crystal & space group & theory & result \\
\hline
Sn3Rh2NiSc2La & Amm2, #38 & r2SCAN & per-atom electron population of the occupied Sn(5p) states 2.9; normalized first moment of the occupied Sn 5p projected density of states about EF -2.99 eV \\
Ba2LaRuO6 & R-3 & r2SCAN+SOC & magnetic anisotropy constant K 0.087 MJ/m³; magnetic anisotropy energy (MAE) 0.085 meV per magnetic atom \\
CaSbAs & Cmcm & r2SCAN+rVV10 & resistivity–mean free path product along the worst axis 115 ×10⁻¹⁶ Ω m² \\
Ga4Pd8La & I4/mmm, #139 & r2SCAN & plasma frequency 4.33 eV; Fermi velocity vF (rms) 5.00 ×10⁵ m/s; ρλ 14.7 ×10⁻¹⁶ Ω m²; minimum plasma frequency 4.15 eV; maximum plasma frequency 4.42 eV; resistivity × MFP along the best axis 14.7 ×10⁻¹⁶ Ω m² \\
Cu4PdY5 & P4/mmm, #123 & r2SCAN & G 35.9 GPa; Young's modulus 93.5 GPa; Poisson ratio 0.30; theoretical density 6.39 g cm⁻³; bulk modulus under hydrostatic loading 78.6 GPa; universal anisotropy index (5G_V/GR + KV/KR − 6) 0.00 \\
Zn10Rh2Y & Fmmm, #69 & r2SCAN & Y 4d PDOS at EF (states/eV/Y atom) 1.15; Rh 4d PDOS at EF (states/eV/Rh atom) 0.61; Zn 3d PDOS at EF (states/eV/Zn atom) 0.011 \\
BiSrBaO4 & I4mm, #107 & r2SCAN & density of states at the Fermi level with spin-orbit coupling 0.10 per eV per atom \\
AlMnFe2 & P4/mmm, #123 & r2SCAN & unscreened free-carrier plasma energy ħω_p 3.80 eV; smallest principal Drude plasma energy ħω_p 3.38 eV; lowest plasmon energy ħω_pl 18.53 eV; plasmonic FOM (−Re ε/Im ε) at 633 nm 0.21; solar absorptance αs (opaque) 39 %; visible transmittance T_vis at a film thickness of 10 nm 22 % \\